First-principles data

W(CO)2* → W(CO)* + CO* on W(110) by RPBE//rev-vdW-DF2 -> forward barrier Ea,fwd, referenced to the adsorbed reactant 0.90 eV
decomposition of the SiN adsorbate to N and Si adatoms on iridium (211) by rev-vdW-DF2 (remark: this method missed its lab check) -> forward barrier Ea,fwd, referenced to the adsorbed reactant 0.76 eV
elementary step CH2CHCHCH2* + * → CH2CHCCH2* + H* on Rh(111) by optB88-vdW//rev-vdW-DF2 (remark: the same calculation in rev-vdW-DF2 missed its lab check) -> forward barrier Ea,fwd, referenced to the adsorbed reactant 0.53 eV, transition-state energy referenced to the vapour-phase reactant -1.70 eV
cyclo[C(CHCH2)CHCHCHCH]* → cyclo[C(CHCH)CHCHCHCH]* + H* on Ni(111) by rev-vdW-DF2 (remark: this method missed its lab check) -> forward barrier Ea,fwd, referenced to the adsorbed reactant 0.61 eV
Ti(NH2)F4* → TiF4* + NH2* on N/Ti-terminated TiN(100) by optB88-vdW//rev-vdW-DF2 (remark: the same calculation in rev-vdW-DF2 missed its lab check) -> forward barrier Ea,fwd, referenced to the adsorbed reactant 1.24 eV
CH3CH2CH2_ads → CH3CHCH2_ads + H_ads on silicon-terminated CoSi2(111) by rev-vdW-DF2 (remark: this method missed its lab check) -> forward barrier Ea,fwd, referenced to the adsorbed reactant 1.14 eV
the reaction NH3* → NH2* + H* on Ru(10-11) by RPBE//rev-vdW-DF2 -> forward barrier Ea,fwd, referenced to the adsorbed reactant 1.05 eV, transition-state energy referenced to the vapour-phase reactant 0.33 eV
the reaction CH2C(C)O* → CHC(C)O* + H* on Mo(110) by optB88-vdW//rev-vdW-DF2 (remark: the same calculation in rev-vdW-DF2 missed its lab check) -> forward barrier Ea,fwd, referenced to the adsorbed reactant 1.10 eV
the reaction CH2C(CH2)NH* → CH2C(CH2)N* + H* on Si-terminated NiSi2(111) by rev-vdW-DF2 (remark: this method missed its lab check) -> forward barrier Ea,fwd, referenced to the adsorbed reactant 1.35 eV
decomposition CH3CC* → CH2CC* + H* over MnP-structured RhSi (011), Si termination, axes b < a < c by r²SCAN+rVV10//rev-vdW-DF2 (remark: the same calculation in rev-vdW-DF2 missed its lab check) -> forward barrier Ea,fwd, referenced to the adsorbed reactant 1.96 eV
surface reaction CH3CCH* → CH3CC* + H* on the Si-terminated IrSi(011) surface (axes b < a < c) by r²SCAN+rVV10//rev-vdW-DF2 (remark: the same calculation in rev-vdW-DF2 missed its lab check) -> forward barrier Ea,fwd, referenced to the adsorbed reactant 1.18 eV, transition-state energy referenced to the vapour-phase reactant -1.37 eV
Al(C2H5)2F* → Al(C2H5)F* + C2H5* on Al/Ni-terminated NiAl(110) by optB88-vdW//rev-vdW-DF2 (remark: the same calculation in rev-vdW-DF2 missed its lab check) -> forward barrier Ea,fwd, referenced to the adsorbed reactant 0.28 eV, transition-state energy referenced to the vapour-phase reactant -1.30 eV
the reaction SiHCl3* → SiHCl2* + Cl* on Si-terminated tetragonal MoSi2(112) by r²SCAN+rVV10//rev-vdW-DF2 (remark: the same calculation in rev-vdW-DF2 missed its lab check) -> forward barrier Ea,fwd, referenced to the adsorbed reactant 0.69 eV, transition-state energy referenced to the vapour-phase reactant 0.28 eV
the reaction CHC* → CH* + C* on Si-terminated C54-TiSi2(111) by optB88-vdW//rev-vdW-DF2 (remark: the same calculation in rev-vdW-DF2 missed its lab check; the surface itself rearranges) -> forward barrier Ea,fwd, referenced to the adsorbed reactant 0.75 eV
CHCHCHCHCH(ads) → CHCHCHCCH(ads) + H(ads) on CoSi(100) with mixed Co/Si termination by r²SCAN+rVV10//rev-vdW-DF2 (remark: the same calculation in rev-vdW-DF2 missed its lab check; the slab's lower magnetic state isn't used) -> forward barrier Ea,fwd, referenced to the adsorbed reactant 0.89 eV
the reaction SiHCl* → SiH* + Cl* on Si-terminated tetragonal WSi2(112) by r²SCAN+rVV10//rev-vdW-DF2 (remark: the same calculation in rev-vdW-DF2 missed its lab check) -> forward barrier Ea,fwd, referenced to the adsorbed reactant 0.30 eV